Calculated properties

crystal & symmetry & method & result \\
\hline
C6H6AgBF4N4 & Pc & r²SCAN+rVV10 & bulk over shear modulus 2.69; longitudinal sound speed 3.25 km/s; transverse sound speed 1.62 km/s; mean sound speed 1.82 km/s; Debye temperature 248 K; minimum lattice thermal conductivity 0.76 W/(m K) \\
Bi3Sr5H & I4/mcm & r²SCAN shifted to the HSE06 gap+SOC & calculated onset above band gap 0.60 eV; onset of direct absorption at 10 per μm 1.47 eV; direct absorption at 589 nm 27 per μm; efficiency of an ideal solar cell 0.5 μm thick by direct absorption 8.2 % \\